Calculations on the bond scission of adsorbed CH3CH(CH3)CH2C(CH3)CH3 that gives CH3CH(CH3)CHC(CH3)CH3* and H* on ruthenium (10-15) with rev-vdW-DF2 (remark: not checked against measurements) yield a ΔEr (each adsorbed species calculated separately) of -0.66 eV.

With r2SCAN+rVV10, we obtain for the etch step *Mo + *Cl → MoCl(g) (the Mo is an adatom, and takes Cl from the terrace) on Mo(110) with 0.9×10¹⁴ cm⁻² Cl adsorbed on the terrace (1.12 nm^2 surface supercell) (remark: not checked against measurements) a ΔE to the adsorbed final state, prior to desorption of 0.50 eV.

Calculations on the bond scission of adsorbed CCHCHCHCHO that gives CCHCHCHCO* and H* on rhodium (211) with RPBE//rev-vdW-DF2 (remark: not checked against measurements) yield a ΔEr (each adsorbed species calculated separately) of -0.27 eV.

Calculations on the reaction [C2H5O]* + HfCl4 → Cl* + [C2H5O]HfCl3 at a full inhibitor layer of ethanol (bound by EtOH → C2H5O* + ½ H2; 6.7 per nm²), less one molecule per cell, on bare W(110) (1.48 nm² cell) with optB88-vdW//r2SCAN+rVV10 (remark: not checked against measurements; the reference layer relaxed to a lower form; the separated products may be too high) yield a reaction energy between isolated reactants and isolated products of -0.28 eV.

With rev-vdW-DF2, we obtain for the dissociation of MoI2* into MoI* and I* on Si-terminated hexagonal MoSi2(10-11) (remark: this method puts whole depositions too far uphill; the surface itself rearranges) a ΔEr (each adsorbed species calculated separately) of -0.25 eV.

Calculations on the reaction Ru(tmm)(CO)3 → Ru(tmm)(CO)2* + CO* (Ru(tmm)(CO)3 = tricarbonyl(trimethylenemethane)ruthenium) at a full inhibitor layer of pyridine (bound by pyridine → C5H4N* + ½ H2; 4.5 per nm²) on clean TiN(100) (simulation cell cross-section 1.78 nm²) with optB88-vdW//r2SCAN+rVV10 (remark: not checked against measurements) yield a reaction energy before product desorption, relative to the separated reactants of 0.84 eV.

With r2SCAN+rVV10//rev-vdW-DF2, we obtain for loss of one H atom from adsorbed AlHF2 to the surface, forming AlF2* and H*, on Al-terminated RuAl(100) (remark: this method puts whole depositions too far uphill) a ΔEr (each adsorbed species calculated separately) of 1.09 eV.

Calculations on the step in which adsorbed IrF6 and adsorbed H react to give adsorbed IrF5 and adsorbed HF on Ir(111) with optB88-vdW//rev-vdW-DF2 (remark: this method puts whole depositions too far uphill) yield a ΔEr (each adsorbed species calculated separately) of -0.56 eV.

With r2SCAN+rVV10, we obtain for the reaction O-H* + Si(nBu)(OH)3 → O-Si(nBu)(OH)2* + H2O (Si(nBu)(OH)3 = butyltrihydroxysilane) on SiOCH, modeled as methylated amorphous SiO2 with 2.8 Si-CH3 and 1.4 OH per nm² (simulation cell cross-section 1.45 nm²) (remark: not checked against measurements; one patch of a glass that a learned potential made; the slab may have a lower form) a reaction energy before product desorption, relative to the separated reactants of -0.75 eV, a reaction energy between isolated reactants and isolated products of -0.48 eV, an overall reaction energy, separated reactants to separated products (annealed surface) of -0.63 eV and a desorption energy of the gaseous by-product of 0.28 eV.

With r2SCAN+rVV10//rev-vdW-DF2, we obtain for TiBr4(ads) + AlH2(ads) → AlH2Br(ads) + TiBr3(ads) on Al-terminated γ-TiAl(110) (remark: this method puts whole depositions too far uphill; a bond is so stretched that an adsorbate may be little more than its pieces; the energy of spin polarization is rev-vdW-DF2's; the slab's lower magnetic state isn't used) a ΔEr (each adsorbed species calculated separately) of -0.14 eV.

With optB88-vdW//r2SCAN+rVV10, we obtain for the reaction Si-H* + Hf(MeCp)2Me(OMe) → Si-Hf(MeCp)2(OMe)* + CH4 (Hf(MeCp)2Me(OMe) = methoxo(methyl)bis(methylcyclopentadienyl)hafnium) on Si(100)-(2×1), with one H on each dimer atom (1.18 nm² cell) (remark: not checked against measurements) a reaction energy between isolated reactants and isolated products of -1.21 eV.

Calculations on the reaction Al(CH3)3* + CuCl* → Al(CH3)3Cl* + Cu* on Al-terminated θ-CuAl2(001) with rev-vdW-DF2 (remark: this method puts whole depositions too far uphill; the surface itself rearranges) yield a ΔEr (each adsorbed species calculated separately) of 0.16 eV.